[r2SCAN+rVV10, against HSE06's band edges] InGeSe3 (space group P-31m), interstitial Ni: defect's donor level, below the conduction-band bottom = 0.54 eV, defect's deepest level, from the nearer band edge = 0.54 eV
[r2SCAN meta-GGA] (041) CoFe₅Ga₂ surface (space group Pbam): work function = 4.75 eV
[r2SCAN+rVV10] KLuTe₃Zn (space group Cmcm): volume = 31.6 Å³ per atom
[DFT (PBEsol)] Pd₅Ti₃ (space group P4/mmm): density = 9.33 g/cm³, energy above competing phases = 12 meV/atom, states at Fermi level = 0.60 per eV per atom
[DFT (PBEsol)] ordered Zr₀.₂₅Ti₀.₇₅ (space group P6₃/mmc): volume = 18.2 Å³ per atom
[r2SCAN+rVV10] Na2C2O4 (space group P21/c): shear modulus = 20 GPa, Young's modulus = 53 GPa
[RPBE] (111) orthorhombic BMo surface: adsorption energy of whole N2 in RPBE = -0.39 eV
[r2SCAN meta-GGA] Ba₂Rh₅Sn₄ (space group Fmmm): net moment = 0.00 μB per atom
[r2SCAN+rVV10] (001) SiZr₂ surface (space group I4/mcm): surface energy = 2.34 J/m²
[r2SCAN meta-GGA] Co₆FeGa₃ (space group P2₁/m): bulk modulus = 191 GPa
[r2SCAN meta-GGA] MoO₅Y₂ (space group Pnma): net moment = 0.00 μB per atom
[r2SCAN+U] Mn₃O₁₂P₃Sr (space group Imma): density = 3.75 g/cm³, energy above competing phases = -13 meV/atom
[r2SCAN meta-GGA] LiZr3Co8 (space group R3m): density = 7.72 g/cm³, energy above competing phases = 49 meV/atom, cohesive energy = 4.86 eV/atom, states at Fermi level = 1.03 per eV per atom
[DFT (PBEsol)] Co₅Sc₆ (space group I4/mmm) (remark: the magnetic order is undecided): net moment = 0.13 μB per atom
[HSE06 hybrid DFT] O₃PbRb₂ (space group Cmc2₁): calculated band gap = 2.79 eV
[r2SCAN meta-GGA] AgZn16Sn15As24N8 (space group P1): density = 5.83 g/cm³, energy above competing phases = 123 meV/atom, cohesive energy = 2.94 eV/atom, states at Fermi level = 0.00 per eV per atom
[evGW0] ReTe₂ (space group P1̄): calculated band gap = 1.06 eV
[r2SCAN meta-GGA] Zr5Al4 (space group P63/mcm), (11-22) surface: surface energy = 1.74 J/m²
[r2SCAN meta-GGA] Fe5Pd (space group Cmmm): largest atomic moment = 3.13 μB, magnetisation = 2.26 T, size of the spin polarisation at Fermi level = 55 %, lead of parallel spins over the best other order = 95 meV per magnetic atom
[r2SCAN+U] Fe₂O₅Te (space group P2₁/c): net moment = 0.00 μB per atom
[r2SCAN meta-GGA] Re3Fe13 (space group Amm2): net moment = 1.99 μB per atom
[the study of a defect (r2SCAN+rVV10, against HSE06's band edges)] ordered ZnTe₀.₅Se₀.₅ (space group R3m), silver-for-zinc substitution (AgZn): defect's formation energy in mid-gap, under the growth that favours it = 0.12 eV, defect's formation energy in mid-gap on its cheapest site, under the growth that favours it = 0.12 eV
[r2SCAN meta-GGA] Mg₄O₉Sb₂ (space group P3̄c1): depth of the self-trapped hole's level = 1.95 eV, hole self-trapping energy = 0.73 eV, depth of the level of a hole self-trapped on O = 1.95 eV
[HSE06 hybrid DFT] BrOSc (space group Pmmn): calculated least direct gap = 4.87 eV, calculated band gap with spin-orbit coupling = 4.77 eV